First-principles data

| Crystal | Symmetry | Case | Functional | Defect formation enthalpy ΔHf [eV] |
|---|---|---|---|---|
| HfSn2GeO8 | Cmm2 | neutral Hf on the Sn site (Hf(Sn)) (site 2 of 2), 24-atom host supercell, chemical potentials taken from the elemental phases | MACE-MPA-0 (machine-learned potential) | -5.41 |
| CuAl7 | C2/m | neutral Cu monovacancy (V(Cu)), 32-atom supercell, Al-rich conditions | DFT (r2SCAN) | 0.77 |